Simulation summary

1. the 180° domain wall on (100) in polar orthorhombic (Pca21) HfO2, with the tetragonal pattern reversed and the polar layers in register, strained across the polar axis by 0% along a and +1.5% along b: r2SCAN+rVV10 (remark: not checked against measurements) wall energy 301.7 mJ/m², barrier for the whole wall to move one step (with oxygen crossing the cation plane) 19.1 mJ/m², field that removes the barrier for the whole wall to move at 0 K (with oxygen crossing the cation plane) 2.5 MV/cm, change in polarization across the wall (with oxygen crossing the cation plane) 136.8 μC/cm², expansion across the wall -5 pm
2. 180° domain wall on (010) in polar orthorhombic (Pca21) Hf0.5Zr0.5O2, with the tetragonal pattern reversed and the polar layers shifted by half a cell, cations ordered in planes that alternate along a: LDA on r2SCAN+rVV10 geometries (remark: not checked against measurements) wall energy 363.2 mJ/m², barrier for the whole wall to move one step (with oxygen staying in its cation tetrahedron) 334.3 mJ/m²
3. the 180° domain wall on (010) in polar orthorhombic (Pca21) ZrO2, with the tetragonal pattern reversed and the polar layers shifted by half a cell, at -1% biaxial strain across the polar axis: LDA on r2SCAN+rVV10 geometries (remark: not checked against measurements; the cell's two walls differ) wall energy 266 mJ/m², barrier for the whole wall to move one step (with oxygen staying in its cation tetrahedron) 282.3 mJ/m²
4. 180° domain wall on (010) in polar orthorhombic (Pca21) Hf0.917La0.042Ta0.042O2, continuous tetragonal order, polar layers lined up across the wall, single disorder realization, 216 sites: LDA on r2SCAN+rVV10 geometries (remark: not checked against measurements; a layer may have turned towards the monoclinic phase) wall energy 418 mJ/m²
5. 180° ferroelectric domain wall lying in the (10-10) plane of wurtzite AlN, IDB* boundary on {10-10}, -3% equibiaxial strain ⊥ c: HSE06 on r2SCAN+rVV10 geometries (remark: not checked against measurements) wall energy 281.8 mJ/m², barrier for the whole wall to move one step 728.2 mJ/m²
6. 180° ferroelectric domain wall lying in the (10-10) plane of wurtzite AlP, zigzag-oriented inversion boundary, IDB* structure: DFT (PBEsol) (remark: not checked against measurements) wall energy 196.2 mJ/m², barrier for the whole wall to move one step 415.8 mJ/m², change in polarization across the wall 184.1 μC/cm²
7. 180° ferroelectric domain wall lying in the (10-10) plane of wurtzite ZnO, IDB* boundary on {10-10}, -1% equibiaxial strain ⊥ c: r2SCAN meta-GGA (remark: not checked against measurements) wall energy 178.5 mJ/m², barrier for the whole wall to move one step 268.1 mJ/m², change in polarization across the wall 178.0 μC/cm²
8. 180° ferroelectric domain wall lying in the (10-10) plane of wurtzite MgTe, IDB* boundary on {10-10}, +3% equibiaxial strain ⊥ c: HSE06 on r2SCAN+rVV10 geometries (remark: not checked against measurements) wall energy 46.9 mJ/m², barrier for the whole wall to move one step 120.0 mJ/m²
9. (11-20) 180° domain boundary of R3c LiNbO3, Y wall, (0001) biaxial strain ε = +2%: r2SCAN meta-GGA (remark: not checked against measurements) wall energy 161.8 mJ/m², barrier for the whole wall to move one step 37.0 mJ/m², change in polarization across the wall 160.5 μC/cm²
10. the 180° domain wall on (21-30) in wurtzite CdS, an IDB* with a kink every 2½ cells, whose step moves those kinks, at +3% biaxial strain across the polar axis: r2SCAN+rVV10 (remark: not checked against measurements) wall energy 101.5 mJ/m², barrier for the whole wall to move one step 43.4 mJ/m², field that removes the barrier for the whole wall to move at 0 K 13 MV/cm, change in polarization across the wall 93.7 μC/cm²
11. 180° ferroelectric domain wall lying in the (10-10) plane of wurtzite Al0.750Y0.250N, zigzag inversion domain wall IDB*, one random distribution of the alloying elements, 216 sites in the model: r2SCAN on r2SCAN+rVV10 geometries (remark: not checked against measurements) wall energy 106 mJ/m², mean barrier for the wall to move one step, held flat 412 mJ/m²
12. 180° ferroelectric domain wall lying in the (11-20) plane of wurtzite Al0.333Ga0.667N, inversion domain boundary of armchair type, one random atomic arrangement on 240 sites, no configurational averaging: HSE06 on r2SCAN+rVV10 geometries (remark: not checked against measurements) wall energy 349 mJ/m², mean barrier for the wall to move one step, held flat 344 mJ/m²